Compound	Symmetry	System	Theory	Calculated E_gap [eV]
Sc₅PdAl₄	P4/mmm	on the lattice of Sc5PdGa4	HSE12+SOC	0.00